According to r2SCAN meta-GGA, the neutral cobalt vacancy (VCo) (next to 4 Co, 4 Ru and 4 W) in tetragonal TiWRu3Co3 (P4mm, tetragonal) (calculated in a cell of 32 atoms) has a mean outward shift of the defect site's first shell of neighbours of -0.014 Å and a largest shift of a host atom of 0.031 Å. According to HSE06 hybrid DFT, tetragonal HfTaC2(100) surface (P4/nmm, tetragonal) (slab thickness = 8.0 Å) (remark: doubtful: it includes the strain energy of another functional's geometry) has a surface energy of 3.68 J/m². According to HSE06 hybrid DFT, the (0001) surface of TaZn3 (P63/mmc) (15.5 Å film) (remark: doubtful: it includes the strain energy of another functional's geometry) has a surface energy of 1.84 J/m². According to r²SCAN+rVV10, the neutral scandium vacancy (VSc) (6-fold site) in tetragonal Sc5CSe4 (I4/m, tetragonal) (calculated in a cell of 30 atoms) has a density of states within about 0.4 eV of the Fermi level of 0.421 states/eV per atom.